When TaRuO4 (space group Pmn21) is calculated with SevenNet-0 (machine-learned potential), the lowest q = 0 optical phonon frequency ν_opt (minus sign if imaginary) is 56.51 cm⁻¹.
We ran MACE-MPA-0 (machine-learned potential) on YAlN2 (space group P3m1, no. 156) and found that its lowest q = 0 optical phonon frequency ν_opt (minus sign if imaginary) is 70.23 cm⁻¹.
When Al2NP (space group R3m, no. 160) (+0.75% equibiaxial strain in (0001)) is calculated with CHGNet 0.3.0 (machine-learned potential) (remark: doubtful: it relaxed to a cell whose proportions differ from the given one's by over 8%), the lowest q = 0 optical phonon frequency ν_opt (minus sign if imaginary) is 113.4 cm⁻¹.
We ran MACE-MPA-0 (machine-learned potential) on cubic GaAs (+1% equibiaxial strain in (110)) and found that its lowest q = 0 optical phonon frequency ν_opt (minus sign if imaginary) is 241.2 cm⁻¹.
When IrNi3 (space group Pmm2, no. 25) is calculated with MACE-MPA-0 (machine-learned potential), the lowest q = 0 optical phonon frequency ν_opt (minus sign if imaginary) is 112.9 cm⁻¹.
We ran PET-MAD-S 1.6 (machine-learned potential) on NiSi2 (space group Fm-3m, no. 225) and found that its lowest q = 0 optical phonon frequency ν_opt (minus sign if imaginary) is 324.8 cm⁻¹.
We ran PET-OMAD-S (machine-learned potential) on hcp Ag (uniaxially strained by -0.5% along [0001]) and found that its lowest q = 0 optical phonon frequency ν_opt (minus sign if imaginary) is 73.67 cm⁻¹.
When wurtzite GaN (space group P63mc) (+1.5% shear strain between [1-100] and [0001]) is calculated with Stillinger-Weber (force field), the lowest q = 0 optical phonon frequency ν_opt (minus sign if imaginary) is 171.8 cm⁻¹.
When HfSiC2 (space group P6_3mc, no. 186) (-1.6% equibiaxial strain in (0001)) is calculated with DFT-PBEsol, the lowest q = 0 optical phonon frequency ν_opt (minus sign if imaginary) is 32.88 cm⁻¹.
We ran PET-OMAD-S (machine-learned potential) on L12 LuAl3 (space group Pm-3m, no. 221) (-1% equibiaxial strain in (001)) and found that its lowest q = 0 optical phonon frequency ν_opt (minus sign if imaginary) is 156.8 cm⁻¹.
We ran PET-MAD-S 1.6 (machine-learned potential) on In3BN4 (space group Cm, no. 8) and found that its lowest q = 0 optical phonon frequency ν_opt (minus sign if imaginary) is -467.8 cm⁻¹.
When VHfCN (space group R3m, no. 160) is calculated with PET-OMat-S (machine-learned potential), the lowest q = 0 optical phonon frequency ν_opt (minus sign if imaginary) is 137.7 cm⁻¹.
When HfMoCo2Si2 (space group Pmc2_1, no. 26) is calculated with SevenNet-0 (machine-learned potential), the lowest q = 0 optical phonon frequency ν_opt (minus sign if imaginary) is 90.68 cm⁻¹.
We ran DFT-PBEsol on MgZnO2 (space group Pc, no. 7) and found that its lowest q = 0 optical phonon frequency ν_opt (minus sign if imaginary) is 100.8 cm⁻¹, its mean clamped-ion dielectric constant is 3.726 and its mean long-wavelength refractive index is 1.930.
We ran DFT-PBEsol on YSc2InN4 (space group I-4m2, no. 119) and found that its lowest q = 0 optical phonon frequency ν_opt (minus sign if imaginary) is 139.4 cm⁻¹.
We ran SevenNet-0 (machine-learned potential) on SrCl2 (space group Pnnm, no. 58) (remark: doubtful) and found that its lowest q = 0 optical phonon frequency ν_opt (minus sign if imaginary) is 45.18 cm⁻¹.
We ran PET-MAD-S 1.6 (machine-learned potential) on CSi2 (space group Imm2, no. 44) and found that its lowest q = 0 optical phonon frequency ν_opt (minus sign if imaginary) is 229.8 cm⁻¹.
We ran PET-OMat-S (machine-learned potential) on La2GaAlO6 (space group P4/mmm, no. 123) and found that its lowest q = 0 optical phonon frequency ν_opt (minus sign if imaginary) is 65.61 cm⁻¹.
When Rb2PdC2 (space group P-3m1, no. 164) is calculated with AM05, the lowest q = 0 optical phonon frequency ν_opt (minus sign if imaginary) is 35.94 cm⁻¹, the mean clamped-ion dielectric constant is 5.258 and the mean long-wavelength refractive index is 2.293.
We ran DFT-PBE on rhombohedral Bi (space group R-3m, no. 166) (pressure: 3 GPa) and found that its lowest q = 0 optical phonon frequency ν_opt (minus sign if imaginary) is 64.82 cm⁻¹.
We ran rev-vdW-DF2 on WMoSe2Te2 (space group P-6m2, no. 187) and found that its lowest q = 0 optical phonon frequency ν_opt (minus sign if imaginary) is 23.99 cm⁻¹.
We ran DFT-PBEsol on Ga5PAs4 (space group R3m) and found that its lowest q = 0 optical phonon frequency ν_opt (minus sign if imaginary) is 44.23 cm⁻¹.
When zinc-blende TaC (strained +2.25% in shear between [001] and [110]) is calculated with PET-MAD-S 1.6 (machine-learned potential), the lowest q = 0 optical phonon frequency ν_opt (minus sign if imaginary) is 636.8 cm⁻¹.
When CdZnSeS (space group Pmm2, no. 25) (-3% equibiaxial strain in (001)) is calculated with DFT-PBE, the lowest q = 0 optical phonon frequency ν_opt (minus sign if imaginary) is 57.18 cm⁻¹.
When Rb4HCl3 (space group P4/mmm, no. 123) (-1.5% biaxial strain parallel to (100), zero out-of-plane strain) is calculated with DFT-PBEsol, the lowest q = 0 optical phonon frequency ν_opt (minus sign if imaginary) is 26.59 cm⁻¹, the mean clamped-ion dielectric constant is 2.535 and the mean long-wavelength refractive index is 1.592.
We ran MACE-MPA-0 (machine-learned potential) on Na2TaNbO6 (space group Fm-3m, no. 225) and found that its lowest q = 0 optical phonon frequency ν_opt (minus sign if imaginary) is -116.8 cm⁻¹.
We ran SevenNet-0 (machine-learned potential) on Ge3Si (space group R3m, no. 160) and found that its lowest q = 0 optical phonon frequency ν_opt (minus sign if imaginary) is 73.34 cm⁻¹.
We ran LAK on rock-salt InN (space group Fm-3m, no. 225) (+1.5% equibiaxial strain in (001)) and found that its lowest q = 0 optical phonon frequency ν_opt (minus sign if imaginary) is 241.9 cm⁻¹.
We ran PET-MAD-S 1.6 (machine-learned potential) on Ir2GaSb (space group P-6m2) and found that its lowest q = 0 optical phonon frequency ν_opt (minus sign if imaginary) is 77.28 cm⁻¹.
We ran PET-OMAD-S (machine-learned potential) on cubic SrTiO3 (uniaxially strained by +1.6% along [111]) and found that its lowest q = 0 optical phonon frequency ν_opt (minus sign if imaginary) is -108.2 cm⁻¹.
We ran DFT-PBEsol on ZnGeN2 (space group R-3m) and found that its lowest q = 0 optical phonon frequency ν_opt (minus sign if imaginary) is 93.24 cm⁻¹.
When D022 TiAl3 is calculated with PET-MAD-S 1.6 (machine-learned potential), the lowest q = 0 optical phonon frequency ν_opt (minus sign if imaginary) is 204.5 cm⁻¹.